HSE06 predicts that Hf2InK2O2N3 (R-3m, #166) (temperature: 300) has a lattice thermal conductivity along c at 300 K by the Boltzmann equation in HSE06 of 2.65 W/(m K). HSE06 gives Y2TmO3BrCl2 (P-3m1, #164) (remark: 4f levels left out) a theoretical least direct gap of 5.38 eV. r²SCAN predicts that In2TlS4 (Fd-3m, #227) has a shear modulus of 11 GPa and a Young's modulus of 32 GPa. r²SCAN predicts that Bi3Y17HF59 (Pm, #6) has a theoretical band gap of 5.06 eV. HSE06 predicts that Ca2Tm3As3TeS (Cm) (remark: 4f levels left out) has a theoretical band gap of 0.55 eV. r²SCAN predicts that ordered ThSn0.5Ge0.5Te (Pmm2, #25) has a bulk modulus of 78 GPa. r²SCAN predicts that SnSrO2 (C2/c, #15) has a magnetic moment of 0.00 μB per atom. phonons at Γ and the response to a field (r2SCAN+rVV10) gives MoTe2 (R-3m) (temperature: 600, carriers: electrons, doping: 19) a static permittivity, as AMSET was given it of 16.3 and a polar phonon's effective energy of 32 meV. HSE06 predicts that Sn2CdSrO6 (P-1, #2) has a formation energy of -1.84 eV per atom. HSE06+D3 predicts that HgSb2 (R-3m) has a theoretical band gap of 0.00 eV. r²SCAN gives the (102) face of AlCa3Sb3 (Pnma, #62) a surface energy of 0.61 J/m². r²SCAN gives the (111) face of SnCs2Br2F2 (Pnma, #62) a surface energy of 0.16 J/m². HSE06 gives ordered SnAs1.5P0.5 (Pbam, #55) a theoretical least direct gap of 1.07 eV and a density of 5.01 g/cm³. r²SCAN predicts that the (321) surface of Nb4NiGe (I422) (no spin) has a surface energy of 2.53 J/m². r2SCAN+rVV10 predicts that HfGeS3 (R3c, #161) has a magnetic moment of 0.00 μB per atom. DD-RSH-CAM gives magnesite (MgCO3) (R-3c, #167) a theoretical band gap of 10.14 eV.